First-principles data

## ThCr2Si2-type SmCo2P2, +1.6% axial strain in the [001] direction
r2SCAN+SOC results
remark: doubtful: the cells may be in different spin or electronic states, so their differences needn't come from the stated change
magnetic moment per atom: 1.40 μ_B/atom

## KVO2 in C2/m, same cell size and shape as KCrO2
vdW-DF2 results
magnetic moment per atom: 0.00 μ_B/atom

## MnFeCo20Pt2 in Amm2
BEEF-vdW results
magnetic moment per atom: 1.57 μ_B/atom

## Rb3CrTe4 in I-43m, biaxially strained by -1.5% in the (001) plane
PBEsol+SOC results
remark: doubtful: the run may have ended in a false, metastable or unconverged electronic or spin state
magnetic moment per atom: 0.13 μ_B/atom